First-principles data

At the r2SCAN+rVV10 level, a free-standing (111) slab of monoclinic (P21/c) ZrO₂ with 5 cation layers (adsorbate density 6 H₂O/49 Å² on each face) (remark: not checked against measurements; some molecules are loosely bound and turn easily; sensitive to the arrangement of H) shows an abs(E_vac(top face) − E_vac(bottom face)) of 0.01 eV and a shift in bulk-based ionization potential from the bare-slab value (averaged over both surfaces) of -1.02 eV.

According to r2SCAN on r2SCAN+rVV10 geometries, a free-standing (110) film of 6 cation layers cut from tetragonal (P42/nmc) Hf0.5Zr0.5O2 (indexed on a 3.6 × 3.6 × 5.2 Å cell, Hf and Zr in alternate planes, with 1 HF taken up on each face per 26 Å² cell) (remark: not checked against measurements; it may have no barrier to the lower form; sensitive to the arrangement of H; only metastable) has an abs(E_vac(top face) − E_vac(bottom face)) of 0.01 eV.

According to r2SCAN on r2SCAN+rVV10 geometries, a slab model of the tetragonal HfO₂ (110) surface (P42/nmc, free-standing, 6 cation layers) (reference cell for hkl: 3.6 × 3.6 × 5.2 Å, adsorbate loading per face: 1 HCl per 26 Å²) (remark: not checked against measurements; the film left that phase as it relaxed, and what it became depends on the search; sensitive to the arrangement of H) has an abs(E_vac(top face) − E_vac(bottom face)) of 0.00 eV.